Simulation summary

At the r2SCAN meta-GGA level, alpha-Zn3(PO4)2 [C2/c] shows a mean on site force constant (Zn) of 189 N/m, a mean on site force constant (P) of 1014 N/m and a mean on site force constant (O) of 356 N/m.
According to r2SCAN meta-GGA, monoclinic Sr6AlIr2O12 [C2/m] has a mean on site force constant (Sr) of 113 N/m, a mean on site force constant (Al) of 231 N/m, a mean on site force constant (Ir) of 694 N/m and a mean on site force constant (O) of 172 N/m.
According to r2SCAN meta-GGA, monoclinic K2SbB3O8 [P21/c] has a mean on site force constant (K) of 48 N/m, a mean on site force constant (Sb) of 626 N/m, a mean on site force constant (B) of 581 N/m and a mean on site force constant (O) of 356 N/m.
At the r²SCAN+U level, gillardite (Cu3Ni(OH)6Cl2) shows a mean on site force constant (Cu) of 204 N/m, a mean on site force constant (Ni) of 211 N/m, a mean on site force constant (O) of 399 N/m, a mean on site force constant (H) of 253 N/m and a mean on site force constant (Cl) of 55 N/m.
According to r2SCAN meta-GGA, gamma-titanium aluminide [P4/mmm] has a mean on site force constant (Ti) of 145 N/m and a mean on site force constant (Al) of 124 N/m.
According to r2SCAN meta-GGA, RbC4N5 [P21/c] has a mean on site force constant (Rb) of 30 N/m, a mean on site force constant (C) of 826 N/m and a mean on site force constant (N) of 590 N/m.
According to r²SCAN+rVV10, CuAu-ordered InGaSb2 [P-4m2] has a mean on site force constant (In) of 121 N/m, a mean on site force constant (Ga) of 114 N/m and a mean on site force constant (Sb) of 140 N/m.
At the r²SCAN+rVV10 level, orthorhombic Ag3VSe2S2 [Cmm2] shows a mean on site force constant (Ag) of 75 N/m, a mean on site force constant (V) of 265 N/m, a mean on site force constant (Se) of 133 N/m and a mean on site force constant (S) of 150 N/m.
At the r²SCAN+U level, Fe2TeO6 [P42/mnm] shows a mean on site force constant (Fe) of 237 N/m, a mean on site force constant (Te) of 678 N/m and a mean on site force constant (O) of 232 N/m.
At the r2SCAN meta-GGA level, Gd7YO12 [I212121] shows a mean on site force constant (Gd) of 233 N/m, a mean on site force constant (Y) of 238 N/m and a mean on site force constant (O) of 150 N/m.
According to r2SCAN meta-GGA, orthorhombic Mg2InSbN4 [Pmn21] has a mean on site force constant (Mg) of 174 N/m, a mean on site force constant (In) of 234 N/m, a mean on site force constant (Sb) of 488 N/m and a mean on site force constant (N) of 245 N/m.
According to r2SCAN meta-GGA, CsLiCrO4 [P21/c] has a mean on site force constant (Cs) of 30 N/m, a mean on site force constant (Li) of 74 N/m, a mean on site force constant (Cr) of 1025 N/m and a mean on site force constant (O) of 266 N/m.
At the r²SCAN+rVV10 level, spinel Dy2CdS4 shows a mean on site force constant (Dy) of 147 N/m, a mean on site force constant (Cd) of 82 N/m and a mean on site force constant (S) of 114 N/m.
According to r2SCAN meta-GGA, cubic RhPTe [P213] has a mean on site force constant (Rh) of 239 N/m, a mean on site force constant (P) of 193 N/m and a mean on site force constant (Te) of 214 N/m.
According to r2SCAN meta-GGA, trigonal Ce2N2Se [P-3m1] has a mean on site force constant (Ce) of 216 N/m, a mean on site force constant (N) of 137 N/m and a mean on site force constant (Se) of 87 N/m.
At the r²SCAN+U level, double perovskite Ca2FeTaO6 shows a mean on site force constant (Ca) of 122 N/m, a mean on site force constant (Fe) of 234 N/m, a mean on site force constant (Ta) of 495 N/m and a mean on site force constant (O) of 196 N/m.
At the r2SCAN meta-GGA level, orthorhombic MnScGaS4 [Pnma] shows a mean on site force constant (Mn) of 70 N/m, a mean on site force constant (Sc) of 117 N/m, a mean on site force constant (Ga) of 186 N/m and a mean on site force constant (S) of 126 N/m.
At the r2SCAN meta-GGA level, ScGe3 [Cmcm] shows a mean on site force constant (Sc) of 115 N/m and a mean on site force constant (Ge) of 105 N/m.
At the r²SCAN+rVV10 level, monoclinic Ba2GeAs2 [P21/c] shows a mean on site force constant (Ba) of 65 N/m, a mean on site force constant (Ge) of 148 N/m and a mean on site force constant (As) of 90 N/m.
At the r2SCAN meta-GGA level, triclinic AgScCr2O8·2H2O [P-1] shows a mean on site force constant (Ag) of 51 N/m, a mean on site force constant (Sc) of 240 N/m, a mean on site force constant (Cr) of 966 N/m, a mean on site force constant (O) of 321 N/m and a mean on site force constant (H) of 253 N/m.
According to r2SCAN meta-GGA, FeSi-type manganese monosilicide has a mean on site force constant (Mn) of 208 N/m and a mean on site force constant (Si) of 166 N/m.
According to r²SCAN+rVV10, orthorhombic BiIn2Se4I [Pnma] has a mean on site force constant (Bi) of 100 N/m, a mean on site force constant (In) of 120 N/m, a mean on site force constant (Se) of 99 N/m and a mean on site force constant (I) of 57 N/m.
At the r2SCAN meta-GGA level, rhombohedral Sr6ScAl(BO3)6 [R-3] shows a mean on site force constant (Sr) of 123 N/m, a mean on site force constant (Sc) of 243 N/m, a mean on site force constant (Al) of 306 N/m, a mean on site force constant (B) of 620 N/m and a mean on site force constant (O) of 311 N/m.
According to r²SCAN+rVV10, antifluorite sodium telluride has a mean on site force constant (Na) of 31 N/m and a mean on site force constant (Te) of 57 N/m.
According to r2SCAN meta-GGA, Pr2Ru2O7 [Fd-3m] has a mean on site force constant (Pr) of 215 N/m, a mean on site force constant (Ru) of 382 N/m and a mean on site force constant (O) of 177 N/m.
According to r2SCAN meta-GGA, HfPN3 [C2/c] has a mean on site force constant (Hf) of 316 N/m, a mean on site force constant (P) of 707 N/m and a mean on site force constant (N) of 373 N/m.
According to r2SCAN meta-GGA, monoclinic Sm4N2S3 [C2/m] has a mean on site force constant (Sm) of 182 N/m, a mean on site force constant (N) of 189 N/m and a mean on site force constant (S) of 100 N/m.
At the r²SCAN+rVV10 level, monoclinic C5H6LiN3O3 [P21/c] shows a mean on site force constant (Li) of 68 N/m, a mean on site force constant (C) of 811 N/m, a mean on site force constant (O) of 461 N/m, a mean on site force constant (N) of 692 N/m and a mean on site force constant (H) of 250 N/m.
At the r²SCAN+rVV10 level, orthorhombic C12H16N6Zn [Fddd] shows a mean on site force constant (Zn) of 202 N/m, a mean on site force constant (C) of 803 N/m, a mean on site force constant (N) of 655 N/m and a mean on site force constant (H) of 235 N/m.
According to r2SCAN meta-GGA, CaMnGe [P4/nmm] has a mean on site force constant (Ca) of 70 N/m, a mean on site force constant (Mn) of 100 N/m and a mean on site force constant (Ge) of 106 N/m.
According to r²SCAN+U, tetragonal Cs2V5O13 [I4mm] has a mean on site force constant (Cs) of 29 N/m, a mean on site force constant (V) of 739 N/m and a mean on site force constant (O) of 260 N/m.
According to r2SCAN meta-GGA, CsNi(CN)2Br [I4/mmm] has a mean on site force constant (Cs) of 22 N/m, a mean on site force constant (Ni) of 264 N/m, a mean on site force constant (C) of 724 N/m, a mean on site force constant (N) of 666 N/m and a mean on site force constant (Br) of 47 N/m.